When CsMgSbBr₆ (#149) (pressure: 6 GPa) is calculated with HSE06, the lowest ω_opt(Γ) (< 0 if imaginary) is -42.71 cm^-1.
We ran PBEsol on LuScNb₂O₈ (#8) and found that its lowest ω_opt(Γ) (< 0 if imaginary) is 66.51 cm^-1, its one-third of the trace of the high-frequency dielectric tensor is 4.544 and its polarization-averaged long-wavelength refractive index is 2.132.
We ran PET-OMat-S (machine-learned potential) on ordered Mg₀.₇₅Hg₀.₂₅Te (#215) (pressure: 8 GPa) and found that its lowest ω_opt(Γ) (< 0 if imaginary) is -32.96 cm^-1.
We ran r2SCAN+D3(BJ)-ATM on ordered CsO₄I₀.₅Br₀.₅ (#119) and found that its lowest ω_opt(Γ) (< 0 if imaginary) is -44.89 cm^-1, its one-third of the trace of the high-frequency dielectric tensor is 2.492, its polarization-averaged long-wavelength refractive index is 1.579 and its optical birefringence (extraordinary minus ordinary) is -0.008.
When α-Sb₂Te₃ (uniaxially strained by -0.8% along [11̄00]) is calculated with r2SCAN+D3(BJ), the lowest ω_opt(Γ) (< 0 if imaginary) is 47.88 cm^-1.
We ran PBEsol on InGa₆N₇ (#160) and found that its lowest ω_opt(Γ) (< 0 if imaginary) is 54.24 cm^-1.
We ran PET-OMat-S (machine-learned potential) on Nb₃W₂Mo (#10) (uniaxially strained by +1.5% along [001]) and found that its lowest ω_opt(Γ) (< 0 if imaginary) is 101.3 cm^-1.
When MoCl₆ (#162) (pressure: 2 GPa) is calculated with PET-OMAD-S+D3(BJ) (machine-learned potential), the lowest ω_opt(Γ) (< 0 if imaginary) is 96.15 cm^-1.